1. the reaction N2O* → N2* + O* on Ir(111) precovered with 7.8 CO per nm², 1.03 nm² cell: RPBE//rev-vdW-DF2 (remark: the layer rearranges into a higher form than its reference, and a lower one may exist; the reactant is unbound in this method, so this means little) intrinsic activation energy of the surface step, from the adsorbed reactant 0.04 eV
2. *Al(CH$_{2}$CHCH$_{2}$)I$_{2}$ → *AlI$_{2}$ + *CH$_{2}$CHCH$_{2}$ on the Al-terminated (10$\bar{1}$1) facet of Ni$_{2}$Al$_{3}$: r²SCAN+rVV10//rev-vdW-DF2 (remark: the same calculation in rev-vdW-DF2 missed its lab check; the barrier may be too low, as DFT didn't follow the whole path) intrinsic activation energy of the surface step, from the adsorbed reactant 0.76 eV, transition-state energy referenced to the vapor-phase reactant -2.62 eV
3. reaction Hf(N(CH3)2)2(NH3)* → Hf(HN(CH3)2)(N(CH3)2)(NH2)* on Hf/N-terminated HfN(100): r²SCAN+rVV10//rev-vdW-DF2 (remark: the same calculation in rev-vdW-DF2 missed its lab check; further bonds break past the saddle) intrinsic activation energy of the surface step, from the adsorbed reactant 0.96 eV
4. the reaction Cu(hfac)(cod)* → Cu(hfac)* + cod* on Al-terminated θ-CuAl2(001) precovered with 1.6 CH3CH(CH2)CH3 per nm², 1.83 nm² cell, cod: 1,5-cyclooctadiene, hfac: hexafluoroacetylacetonate: RPBE//rev-vdW-DF2 (remark: the surface itself rearranges; an adsorbed state may be short-lived; it may split as it lands; the layer has a lower arrangement that the search missed; the saddle has no imaginary mode on a rigid slab; the layer rearranges into a lower form than its reference; further bonds break past the saddle) intrinsic activation energy of the surface step, from the adsorbed reactant 0.69 eV
5. reaction AlH(CH$_{3}$)$_{2}$* → AlH(CH$_{3}$)* + CH$_{3}$* on Al/Ni-terminated NiAl(110) precovered with 1.2 iPr-dad per nm², 1.64 nm² cell, iPr-dad: 1,4-diisopropyl-1,4-diazabutadiene: rev-vdW-DF2 (remark: this method missed its lab check on clean surfaces' barriers) intrinsic activation energy of the surface step, from the adsorbed reactant 0.55 eV, reverse reaction barrier with respect to separately adsorbed products 0.19 eV, transition-state energy referenced to the vapor-phase reactant -1.29 eV
6. the reaction Al(CH3CH(CH2)CH3)I* → Al(CH3CH(CH2)CH3)* + I* on Al/Cu-terminated η2-CuAl(001) (axes b < c < a): r²SCAN+rVV10//rev-vdW-DF2 (remark: the same calculation in rev-vdW-DF2 missed its lab check) intrinsic activation energy of the surface step, from the adsorbed reactant 0.20 eV
7. reaction Ru(dmpd)2* → Ru(CH3C(CH2)CHC(CH2)CH2)(dmpd)* + H* on Ru(10-15) precovered with 5.9 O per nm², 1.69 nm² cell, dmpd: 2,4-dimethylpentadienyl: r²SCAN+rVV10//rev-vdW-DF2 (remark: the same calculation in rev-vdW-DF2 missed its lab check on clean surfaces' barriers; the layer rearranges into a higher form than its reference, and a lower one may exist; the search may have missed a lower arrangement of the layer) intrinsic activation energy of the surface step, from the adsorbed reactant 0.55 eV, transition-state energy referenced to the vapor-phase reactant -2.83 eV
8. reaction Al(CH3)2(Cp)* → Al(CH3)(Cp)* + CH3* on Al-terminated RuAl(100): RPBE//rev-vdW-DF2 (remark: an adsorbate's ring lies on the surface, and has nearly left its metal) intrinsic activation energy of the surface step, from the adsorbed reactant 0.77 eV
9. dissociation of adsorbed CHCHC into adsorbed CHC and CH on the Ru/Si-terminated (110) surface of CsCl-structured RuSi bearing 14.4 Si atoms per nm², periodic surface cell of 0.97 square nanometres: rev-vdW-DF2 (remark: this method missed its lab check on clean surfaces' barriers; the barrier may be far too high, as the path may not begin at the reactant's lowest pose; the surface itself rearranges) intrinsic activation energy of the surface step, from the adsorbed reactant 2.00 eV, difference in gas-referenced transition-state energy between the covered and clean surfaces (covered − clean) 0.26 eV
10. reaction Rh(cod)(Cp)* → Rh(Cp)* + cod* on Rh(111) precovered with 7.6 CO per nm², 1.57 nm² cell, cod: 1,5-cyclooctadiene: rev-vdW-DF2 (remark: this method missed its lab check on clean surfaces' barriers; the barrier may be too high, as the path starts above the reactants' lowest state; DFT didn't follow the whole path) intrinsic activation energy of the surface step, from the adsorbed reactant 2.29 eV
11. the reaction Zr(cyclo[CCHCHCHCH])* → Zr* + cyclo[CCHCHCHCH]* on Al-terminated D023-ZrAl3(110): RPBE//rev-vdW-DF2 intrinsic activation energy of the surface step, from the adsorbed reactant 2.30 eV
12. CH$_{3}$CH(CH$_{3}$)OH* dissociation to CH$_{3}$CH(CH$_{3}$)O* + H* on (CH$_{3}$)$_{3}$CN/Mo(110) with 2.9 (CH$_{3}$)$_{3}$CN species/nm², periodic surface cell of 1.75 square nanometres: optB88-vdW//rev-vdW-DF2 (remark: the same calculation in rev-vdW-DF2 missed its lab check on clean surfaces' barriers) intrinsic activation energy of the surface step, from the adsorbed reactant 0.25 eV